When In1 Pt8 Sr3 [#160] is calculated with r2SCAN, the real part ε1 of the complex permittivity for 633 nm light is -2.3 and the imaginary dielectric function ε2(633 nm) is 23.
When As8 Hf4 Ni3 [#115] is calculated with r2SCAN, the Hf 5d projected DOS at the Fermi level (states/eV per Hf atom) is 0.26, the Ni 3d projected DOS at the Fermi level (states/eV per Ni atom) is 0.33, the As 4s projected DOS at the Fermi level (states/eV per As atom) is 0.025 and the As 4p projected DOS at the Fermi level (states/eV per As atom) is 0.19.
We ran r2SCAN on Cu4 Ga1 La2 Zn3 [#115] and found that its modulus of the gallium nuclear quadrupole coupling e²Qq/h is 9.13 MHz and its highest ν_NQR(Ga) is 4.57 MHz.
We ran r2SCAN on Ir1 Ru1 W2 [#51] and found that its ⟨q_Bader⟩(W) is 0.76 e, its ⟨q_Bader⟩(Ru) is -0.52 e and its ⟨q_Bader⟩(Ir) is -1.01 e.